Task: estimate the transition-state theory on rev-vdW-DF2//r2SCAN+rVV10 result for the reaction Hf-N-H* + TaCl5 → Hf-N-TaCl4* + HCl (next cycle's ligand exchange; following N-H* + HfCl4 → N-HfCl3* + HCl and then N-HfCl3* + NH3 → N-HfCl2(NH2)* + HCl and then N-HfCl2(NH2)* + NH3 → N-HfCl(NH2)2* + HCl and then N-HfCl(NH2)2* + NH3 → N-Hf(NH2)3* + HCl; the grafted Hf is bonded to one N and two NH2 of the surface) on β-phase Si₃N₄(0001) with surface group densities of 6.0 nm⁻² (NH₂) and 6.0 nm⁻² (NH) (1.50 nm² simulation cell) (remark: r2SCAN+rVV10 missed its lab check on barriers; a higher saddle may lie on the way; other bonds change too; the products lie above the transition state).
Answer: common logarithm of the rate constant in s⁻¹ for the adsorbed reactant to cross the barrier at 100 °C 9.1, common logarithm of the rate constant in s⁻¹ for the adsorbed reactant to cross the barrier at 200 °C 10.1, common logarithm of the rate constant in s⁻¹ for the adsorbed reactant to cross the barrier at 300 °C 10.9 and common logarithm of the rate constant in s⁻¹ for the adsorbed reactant to cross the barrier at 400 °C 11.4

Q: What does DFT-r2SCAN give for an O atom (bonded to 3 In and 1 Zn; 3.83 Å from the defect) at an O vacancy (charge +2; the missing O was bonded to 2 In and 1 Ga; nearest metals In at 2.3 Å, In at 2.4 Å, Ga at 2.6 Å, Zn at 3.4 Å and Ga at 3.5 Å) in amorphous oxide with a metal composition of In:Ga:Zn = 3:1:2 (remark: such values missed their lab check; a learned potential made the glass)?
A: The ¹⁷O quadrupole coupling constant (C_Q) is 1.24 MHz and the asymmetry parameter η of the electric field gradient tensor is 0.56.

Task: estimate the r2SCAN + transition-state theory with r2SCAN vibrations result for Ni₅Al₃ (space group Cmmm, No. 65) (0.2 at.% off stoichiometry on the Ni-rich side, lattice constants a < b) (remark: this method missed its lab check on diffusion in compounds; a lower path may exist).
Answer: Arrhenius activation energy of the c-axis mass-transport diffusion coefficient of Ni (not the tracer coefficient) at 300 °C 3.16 eV, log10 D_Ni (cm²/s) at 100 °C, ∥ c, net transport, not tracer -42.9, log10 D_Ni (cm²/s) at 300 °C, ∥ c, net transport, not tracer -28.5, log10 D_Ni (cm²/s) at 400 °C, ∥ c, net transport, not tracer -24.3, c-axis diffusion prefactor D_0 for net mass transport of Ni (non-tracer) 0.2 cm²/s and activation volume for net-transport (non-tracer) diffusion of Ni along the c axis 0.86 atomic volumes

Q: What does r2SCAN+rVV10 give for the etch step HCl(g) → Cl (on 3 W) + H (on 1 O) (HCl splitting its H-Cl bond, starting over W and O) on W(110), with half a layer of O in threefold hollows (2×1) (in-plane supercell area: 1.13 nm2)?
A: The ZPE correction to E_ads before reaction is 0.04 eV and the ZPVE correction to ΔE_rxn (product relative to separated reactants) is 0.14 eV.

Q: What does scalar-relativistic CCSD(T) give for the beryllium–neon neutral-atom pair in isolation (lowest state found, referenced to the free atoms) (remark: not checked against measurements)?
A: The interaction potential at an internuclear distance of 1.2 Å is 3.945 eV, the interaction potential at an internuclear distance of 1.3 Å is 2.817 eV, the interaction potential at an internuclear distance of 1.4 Å is 2.143 eV, the interaction potential at an internuclear distance of 1.5 Å is 1.713 eV, the interaction potential at an internuclear distance of 1.6 Å is 1.411 eV and the interaction potential at an internuclear distance of 1.8 Å is 0.981 eV.

Task: estimate the optB88-vdW//rev-vdW-DF2 result for the reaction Ru(cymene)(chd)* + O* → Ru(cyclo[C(CH(CH2)(CH3))CHCHC(CH3)CHCH])(chd)* + OH* on Ru(10-15) (chd: 1,3-cyclohexadiene, cymene: p-cymene) (remark: this method puts whole depositions too far uphill).
Answer: reaction energy with each species adsorbed separately 0.54 eV

Task: estimate the r2SCAN+rVV10 result for the reaction H2(g) + Cl* → H* + HCl(g) (exchange with a surface group; the two bonds swap partners) at a surface Si atom on otherwise H-passivated 4H-SiC(11-20) (C-H at a neighbouring site, 1.07 nm² periodic surface cell).
Answer: length of the newly formed H-Si bond in the product 1.49 angstrom

Q: What does a collision-limit estimate on ωB97M-V//PBE0-D3(BJ) give for the gas-phase reaction TiCl3(NEtMe) → TiCl3 + NEtMe (remark: not checked against measurements; unsure, as CCSD(T) disagrees)?
A: The log10 of the upper limit to the high-pressure-limit rate constant (s⁻¹) at 200 °C is -11.6, the log10 of the upper limit to the high-pressure-limit rate constant (s⁻¹) at 300 °C is -6.2 and the log10 of the upper limit to the high-pressure-limit rate constant (s⁻¹) at 400 °C is -2.5.

Task: estimate the one-shot HSE06 on r2SCAN+rVV10 orbitals and geometries result for a free-standing ZrO₂ slab (parent phase: tetragonal P42/nmc, orientation: (100), cation layers: 8) (3 O replaced with 3 NH per face per 37 Å² surface unit cell, indices based on a 3.6 × 3.6 × 5.2 Å unit cell) (remark: not checked against measurements; it may have no barrier to the lower form; rough, as the bare film leaves this phase; only metastable).
Answer: ΔE per O → NH substitution vs. the bare slab (NH₃ in, H₂O out, negative if favorable) 1.118 eV

Q: What does a collision-limit estimate on r2SCAN-D4//PBE0-D3(BJ) give for the gas-phase reaction [V(NH2)4]2 → 2 V(NH2)4 (remark: not checked against measurements; a ground state's spin is unsure)?
A: The log10 of the upper limit to the high-pressure-limit rate constant (s⁻¹) at 200 °C is 11.8.

Task: estimate the LAK on r2SCAN geometries result for an O atom (bonded to 2 In and 2 Zn; 3.41 Å from the defect) at interstitial H (charge -1; as a hydroxyl; nearest metals Zn at 2.3 Å, Ga at 2.4 Å, Zn at 2.6 Å, Ga at 2.7 Å and Zn at 2.7 Å) in non-crystalline InGaZnO₄ (remark: such values missed their lab check; a learned potential made the glass; the structure isn't a minimum in HSE06; it may ionize in a larger cell; metals trap two of the electrons, and in HSE06 such forms are almost never as stable as charge +1; includes a lasting rearrangement of the glass).
Answer: ¹⁷O quadrupole coupling constant (C_Q) 1.67 MHz

Task: estimate the ωB97M-V/SMD//B3LYP-D4 result for aqueous-phase Si-C bond scission by acidic hydrolysis (H₃O⁺) in the Si(OH)₃-CH(SiH₃)₂ cluster model of SiC or SiCO (explicit solvation by 3 extra waters, 1 molar etchant, dissociative channel) (remark: this method missed its lab check; probably too high, as the hydronium must stay beside the bond).
Answer: activation free energy at 25 °C (largest rise from the reactants or any earlier minimum) 178.1 kJ/mol, per-bond log10 TST rate (rate in s⁻¹) for 1 M etchant at T = 25 °C -18.4 and log10 k_Eyring (second order, per bond, k in L mol⁻¹ s⁻¹, dilute limit, 25 °C) -18.4

Task: estimate the PBEsol ΔSCF on r2SCAN+rVV10 geometries result for an N atom (in C6H19HfInN3O2; bonded to 2 C, Hf and In) of the adsorbed product of the step In-O-H* + Hf(NMe2)4 → In-O-Hf(NMe2)3* + HNMe2 (earlier: InMe3 binds at O-H and loses Me as CH4, then H2O replaces the grafted group's Me with OH, releasing CH4 (twice)) on (101) face of alpha-cristobalite SiO₂ carrying 4.9 hydroxyls per square nanometre as single silanols (surface concentration Γ = 0.61 nm⁻²) (remark: not checked against measurements; the product may have lower forms).
Answer: N 1s binding energy shift relative to N bonded to 2 C and one Hf in gas-phase TDMAH 1.45 eV

Q: What does DFT-HSE06 give for an O vacancy with added N near the interface of monoclinic HfO2(001) on amorphous SiO2 (0.2 Å from interface 1 in m-HfO₂) (remark: one site in one model; this method missed its lab check)?
A: The a_iso (14N, atom with the most spin, q = 0) is 32.3 MHz.

Q: What does DFT-HSE06 give for Ca/Si co-substituted wurtzite AlN with cation-site fractions of 25% Ca and 25% Si (stress-free, Al₂₄Ca₁₂Si₁₂N₄₈ SQS supercell, one configuration) (remark: this method missed its lab check)?
A: The computed band gap (counting any defect levels) is 3.39 eV.

Task: estimate the r2SCAN+rVV10 result for Br-covered Al(111) at a coverage of 14.5 Br atoms/nm², starting from the clean surface (in-plane supercell area: 0.83 nm2) (remark: a rebuilt layer, which a real surface needn't reach).
Answer: no. of broken back bonds (whole cell) 26

Task: estimate the optB86b-vdW result for a 4-layer stack of InSe in AbbA BccB CbbC AccA stacking (sites lettered from the bottom, anions in capitals) (remark: not checked against measurements).
Answer: interlayer spacing between layers 1 and 2 from the bottom (nearest atomic planes) 3.011 angstrom, interlayer spacing between layers 2 and 3 from the bottom (nearest atomic planes) 3.074 angstrom and interlayer spacing between layers 3 and 4 from the bottom (nearest atomic planes) 3.011 angstrom

Q: What does HSE06 ΔSCF on r2SCAN+rVV10 geometries give for a surface Hf atom (bonded to 6 O, and to O of the adsorbate; 1.9 Å below the adsorbate-free surface's top heavy atom; one of 2 alike) beside intact adsorbed tricarbonyl(2,3-dimethylbutadiene)ruthenium on hydroxylated (-111) face of monoclinic-phase HfO₂ bearing 2.3 terminal and 2.3 bridging OH groups per square nanometer (surface concentration Γ = 0.76 nm⁻²) (remark: its lab check passed, but had no case like this; its calibration, in a metal, may not carry over; less sure for a transition metal in a compound)?
A: The Hf 4f7/2 binding energy (referenced to the vacuum level of the adsorbate-free surface, calibrated to one measured line) is 21.49 eV.

Task: estimate the r2SCAN+rVV10 result for a rearranged form of bare C54-TiSi2(001), after adsorbing 0.6 Cl per nm² (in-plane supercell area: 1.57 nm2) (remark: a rebuilt layer, which a real surface needn't reach).
Answer: no. of broken back bonds (whole cell) 5

Q: What does rev-vdW-DF2 give for the reaction MoO2(acac)2(g) + 4 HCHO(g) → Mo(s) + 2 C2H2(g) + 10 CO(g) + 9 H2(g) (acac: acetylacetonate) (remark: this method missed its lab check, putting depositions too far uphill)?
A: The reaction energy (electronic) is 16.90 eV, the Gibbs reaction energy at 200 °C, all gases at 1 bar each is 3.88 eV, the Gibbs reaction energy at 300 °C, all gases at 1 bar each is 1.65 eV and the Gibbs reaction energy at 400 °C, all gases at 1 bar each is -0.60 eV.

Q: What does rev-vdW-DF2 give for solid Sn2(NEt2)2(Me)4Cl2 (molecular crystal, space group C2/c, 4 formula units per primitive cell)?
A: The shortest intermolecular Sn···C distance is 4.13 angstrom.

Task: estimate the DFT-r2SCAN result for cobalt incorporated on the gallium sublattice (Co_Ga) in GaN (net magnetization 5 μB (q = +1), 4 μB (q = 0)) (remark: this method missed its lab check).
Answer: (0/+) charge transition level above the VBM 0.14 eV and (0/+) charge transition level below the CBM 2.23 eV

Task: estimate the DFT-r2SCAN result for an O atom (bonded to 1 In, 1 Ga and 2 Zn; 3.17 Å from the defect) at an O vacancy holding one H (charge -1; as H on metal; the missing O was bonded to 1 In and 2 Zn; nearest metals Zn at 1.9 Å, Zn at 1.9 Å, In at 2.5 Å, Zn at 3.0 Å and Ga at 3.1 Å) in amorphous oxide with a metal composition of In:Ga:Zn = 1:1:4 (remark: such values missed their lab check; a learned potential made the glass; metals trap two of the electrons, and in HSE06 such forms are almost never as stable as charge +1; includes a lasting rearrangement of the glass).
Answer: ¹⁷O quadrupole coupling constant (C_Q) -2.11 MHz and asymmetry parameter η of the electric field gradient tensor 0.55

Task: estimate the r2SCAN ΔSCF on r2SCAN+rVV10 geometries result for a C atom (bonded to H and 2 C; one of 2 alike) of gaseous bis(acetylacetonato)zinc (Zn(acac)2) (in the isolated-molecule limit) (remark: its lab check passed, but lacked some of these elements).
Answer: C 1s core ionization energy (vacuum-level reference, calibrated using one measured peak) 289.64 eV, ΔBE(C 1s) vs. gas-phase CH₄ (reference C bonded to 4 H) -1.20 eV, C 1s BE shift, initial-state part (reference: C bonded to 4 H in gas-phase CH₄) 0.20 eV and C 1s core-level shift minus its initial-state part, relative to C bonded to 4 H in gas-phase CH₄ -1.40 eV

Task: estimate the DFT-HSE06 result for V_O in a-In-Ga-Zn-O (In:Ga:Zn = 1:2:1) (171-atom supercell, sample 7, E_F at the CBM, referenced to ½O₂) (remark: a learned potential made the glass; not checked against measurements).
Answer: E_form,min + E_mig (long-range), charge +2 4.08 eV

Task: estimate the ωB97M-V//ωB97X-D3(BJ) result for gaseous GaCl2(NH2) (name: amidodichlorogallium).
Answer: energy of the relaxed cation relative to the cation at the neutral geometry -0.57 eV

Task: estimate the transition-state theory on rev-vdW-DF2//r2SCAN+rVV10 result for tetrakis(dimethylamido)hafnium adsorbed on a full inhibitor layer of trimethoxy(propyl)silane (bound by Si(nPr)(OMe)3 + H* → SiC5H13O2* + CH4O; 2.0 per nm²), less one molecule per cell, on OH-terminated amorphous TiO₂ (4.1 OH nm⁻²) (1.46 nm² supercell, gas pressure 10 Pa) (remark: not checked against measurements; one patch of a glass that a learned potential made; with estimated vibrations).
Answer: common logarithm of the fraction of sites occupied by the intact molecule at equilibrium at 250 °C, disregarding reactions -7.8

Q: What does r2SCAN+rVV10 give for a single Ni adatom on Si(100)-(2×1), with one H on each dimer atom (remark: this method missed its lab check on barriers; the search for paths was incomplete; the adatom is metastable, as it's lower once it enters or rearranges the surface; it lies within the top layers, so is no ordinary adatom)?
A: The ΔE_hop, easy direction is 1.608 eV and the E_d (hopping, second easiest direction) is 1.639 eV.

Q: What does DFT-HSE06 give for a missing nitrogen atom near the interface of Al₀.₂₅Ga₀.₇₅N coherently grown on GaN(0001) (1.6 Å into the Al0.25Ga0.75N from interface 2, the N face, (000-1), of GaN against Al0.25Ga0.75N, at a site bonded to 1 Al + 3 Ga) (remark: one site in one model; one charge is only metastable; this method missed its lab check)?
A: The E_t − E_v (0/-1), GaN is 3.28 eV, the depth of the (0/-1) level below the GaN conduction band minimum is -0.07 eV, the E_t − E_v (0/-1), Al₀.₂₅Ga₀.₇₅N is 3.50 eV and the depth of the (0/-1) level below the Al₀.₂₅Ga₀.₇₅N conduction band minimum is 0.21 eV.

Q: What does CCSD(T)//ωB97X-D3(BJ) give for the gas-phase ion-pair formation e⁻ + IrO2F → IrO2⁺ + F⁻ + e⁻ (remark: not checked against measurements; some of this molecule's thresholds have a large triples correction)?
A: The thermodynamic energy threshold E_thr at 0 K is 11.07 eV.

Task: estimate the r2SCAN-D4//ωB97X-D3(BJ) result for gaseous Rh(NMe2)3 (name: tris(dimethylamido)rhodium) (remark: not checked against measurements).
Answer: vertical ionization energy 6.42 eV, adiabatic electron affinity EA_ad 0.41 eV and VDE (anion) 1.28 eV

Q: What does ωB97M-V//r2SCAN+rVV10 give for the reaction GaCl3(PMe3)* + PMe3(g) → GaCl3(PMe3)2* at a top Ga atom (originally bonded to 3 O) on clean β-Ga₂O₃(010) surface (in-plane supercell area: 1.37 nm2) (remark: not checked against measurements; a state may be metastable; the surface is metastable, as it has a lower form)?
A: The ligand-uptake reaction energy is -0.63 eV.